Simulation summary

near-interface N_O in a-SiO2/a-InGaZnO4 (model 2), at a depth of 3.5 Å in amorphous InGaZnO4 from interface 2 | TASK (remark: one site in one model; shallow levels aren't counted; includes a wider rearrangement of the stack; a charge that is stable in HSE06 wasn't tried in r2SCAN) | equilibrium trap charge state with EF at Ev of a-InGaZnO4 3 e | equilibrium charge state at EF = EC in a-InGaZnO4 -1 e
interstitial O near the interface of amorphous HfO2 on amorphous InGaZnO4, 1.1 Å into the amorphous HfO2 from interface 2, bonded to 1 Hf + 1 O + 1 Zn at charge +2, bonded to 3 Hf at charge -2 | HISS (remark: one site in one model; shallow levels aren't counted; its depth differs with its charge) | equilibrium trap charge state with EF at Ev of a-InGaZnO4 2 e | equilibrium charge state at EF = EC in a-InGaZnO4 -2 e
V_O–S complex near the a-Al2O3/a-InGaZnO4 interface, at a depth of 5.1 Å in amorphous Al2O3 from interface 1 | DFT-HSE06 (remark: one site in one model; shallow levels aren't counted; the passivant doesn't stay bonded at the defect; the defect moves or rebonds away from this site; includes a wider rearrangement of the stack; a more oxidized form may be more stable) | equilibrium trap charge state with EF at Ev of a-InGaZnO4 6 e